Na₄Sn₃S₈ in No. 15 | r²SCAN+rVV10 | total magnetic moment per atom: 0.00 μB per atom
K₄Ta₃O₁₀ in No. 139 | r2SCAN meta-GGA (remark: the magnetic order is undecided) | total magnetic moment per atom: 0.06 μB per atom
LiBa₄CuO₄(CO₃)₂ in No. 121 | r2SCAN meta-GGA | total magnetic moment per atom: 0.00 μB per atom
Fe₂Ga₃ in No. 139 | r2SCAN meta-GGA | total magnetic moment per atom: 0.00 μB per atom
SrSn in No. 63 | r²SCAN+rVV10 | total magnetic moment per atom: 0.00 μB per atom
beta-Sr2SiO4 in P21/c | r2SCAN meta-GGA | total magnetic moment per atom: 0.00 μB per atom
MnZn₂Ga in No. 123 | r2SCAN meta-GGA (remark: the magnetic order is undecided) | total magnetic moment per atom: 0.78 μB per atom
Sr₂Mg(BO₃)₂ in No. 12 | r²SCAN+rVV10 | total magnetic moment per atom: 0.00 μB per atom
CaCo₂Si₂ in No. 139 | r2SCAN meta-GGA | total magnetic moment per atom: 0.00 μB per atom
La₂AuZn₃ in No. 69 | r2SCAN meta-GGA | total magnetic moment per atom: 0.00 μB per atom
SiSeS in No. 14 | r²SCAN+D4 | total magnetic moment per atom: 0.00 μB per atom
In2AsTe in P4/mmm | r2SCAN meta-GGA | total magnetic moment per atom: 0.00 μB per atom
Mg₂TaN₃ in No. 36 | r²SCAN+rVV10 | total magnetic moment per atom: 0.00 μB per atom
BiSbTe₂S in No. 160 | HSE06+D3 | total magnetic moment per atom: 0.00 μB per atom
ScMo₂Al₄ in No. 139 | r2SCAN meta-GGA | total magnetic moment per atom: 0.00 μB per atom
cubic double perovskite barium holmium tantalate | r2SCAN meta-GGA (remark: 4f moments left out) | total magnetic moment per atom: 0.00 μB per atom
D022 NbAl3 in I4/mmm | r²SCAN+rVV10 | total magnetic moment per atom: 0.00 μB per atom
KScSe₂ in No. 166 | HSE06 hybrid DFT | total magnetic moment per atom: 0.00 μB per atom
CaInF5 in C2/c | r2SCAN meta-GGA | total magnetic moment per atom: 0.00 μB per atom
Tm2Pd3In in P-3m1 | r2SCAN meta-GGA (remark: 4f moments left out) | total magnetic moment per atom: 0.00 μB per atom
YHfB₄ in No. 47 | r2SCAN meta-GGA | total magnetic moment per atom: 0.00 μB per atom
CuCdF₄ in No. 140 | r²SCAN+rVV10 (remark: the magnetic order is undecided) | total magnetic moment per atom: 0.17 μB per atom
Dy₃Cu₇Si₄ in No. 12 | r2SCAN meta-GGA (remark: 4f moments left out) | total magnetic moment per atom: 0.00 μB per atom
Zn₂FeTi₂Sb(PO₄)₆ in No. 1 | r²SCAN+U (remark: the magnetic order is undecided) | total magnetic moment per atom: 0.14 μB per atom
L12 ScRh₃ | r²SCAN+rVV10 | total magnetic moment per atom: 0.00 μB per atom
CsNi₂In₉ in No. 191 | r²SCAN+rVV10 | total magnetic moment per atom: 0.00 μB per atom
Ag₁₂Zn₁₁In₁₂HfSe₃₆ in No. 1 | r²SCAN+rVV10 | total magnetic moment per atom: 0.00 μB per atom
Ca₂Pd₉Ge₃ in No. 15 | r2SCAN meta-GGA | total magnetic moment per atom: 0.00 μB per atom
CaMg3Cu in Pnma | r2SCAN meta-GGA | total magnetic moment per atom: 0.00 μB per atom
CaAl₅ in No. 191 | r2SCAN meta-GGA | total magnetic moment per atom: 0.00 μB per atom
Ti₅Sn₃O in No. 193 | r2SCAN meta-GGA | total magnetic moment per atom: 0.00 μB per atom
ScHfSn in P63/mmc | r2SCAN meta-GGA | total magnetic moment per atom: 0.22 μB per atom